Zn2SiO4-V (Imma), Ge substituting for Si, 1 in 4 | PBEsol+D3(BJ) | calculated widest gap near the Fermi level 2.116 eV | calculated gap between filled and empty levels 2.116 eV; vs experiment: undoped Zn2SiO4 (willemite, R-3): band gap 5.4 eV
In$_2$Ga$_2$PSb$_3$ (P3m1) | GGA-PBEsol | formation energy -0.10 eV per atom
CaIn3 (P63/mmc) | GGA-PBEsol | density of states within about 0.4 eV of the Fermi level 0.497 states/eV per atom
Zr$_2$Cr$_3$Si (P6$_3$/mmc), neutral Zr vacancy (VZr), 36-atom cell, chemical potentials of the pure elements | r2SCAN+SOC (remark: doubtful: it includes the strain energy of another functional's geometry) | formation energy 3.74 eV
Sc$_2$HfPt$_9$ (P4/mmm), neutral Pt vacancy (VPt) (site 4 of 4), 24-atom supercell | DFT-LDA | density of states within about 0.4 eV of the Fermi level 0.513 states/eV per atom
Si$_2$CGe (Pmm2), neutral Si vacancy (VSi) (site 5 of 6), 48-atom supercell | DFT-LDA | density of states within about 0.4 eV of the Fermi level 0.127 states/eV per atom
Ga$_3$AlP$_2$As$_2$ (Pm) | TASK | calculated widest gap near the Fermi level 2.165 eV | calculated gap between filled and empty levels 2.165 eV
Y$_2$TaPt$_4$Ge$_3$ (C222), Bi incorporated on the Ge sublattice (BiGe) (5-fold site), 1 out of 9 | GGA-PBEsol | substitution energy 1.68 eV
Ba$_4$MnCuSi$_6$ (Fmm2) | DFT-LDA (remark: not the ground state) | density of states within about 0.4 eV of the Fermi level 0.575 states/eV per atom | spin polarisation near the Fermi level -23.89 % | largest spin moment on one atom 3.329 μB
TiRh$_5$ (Cmmm), (100) face, slab thickness = 5.7 Å | HSE06 hybrid DFT | density of states within about 0.2 eV of the Fermi level 0.967 states/eV per atom
Mg4IrPdIn2 (P-6m2) | HSE06 hybrid DFT | density of states within about 0.4 eV of the Fermi level 0.387 states/eV per atom
MoSe$_3$ (molybdenum triselenide) (Cmcm) | GFN1-xTB (tight binding) | density of states within about 0.4 eV of the Fermi level 0.407 states/eV per atom | shear modulus (Hill average) 18.26 GPa | Young's modulus (Hill average) 47.61 GPa | Poisson's ratio (Hill average) 0.304